When Sn4P7N [R3] is calculated with WC (remark: doubtful: it includes the strain energy of another functional's geometry), the enthalpy of mixing ΔH$_{mix}$ from the Pa-3 end members SnN$_2$ and SnP$_2$ is 53.16 meV per atom.

When the $\mathrm{Sc_{Sr}}$ defect in tetragonal strontium hafnium oxide [I4/mcm, No. 140] (1 in 6) is calculated with DFT-HSE06, the total spin moment m$_s$ of the cell is 1 μB and the highest spin moment of any atom is 0.721 μB.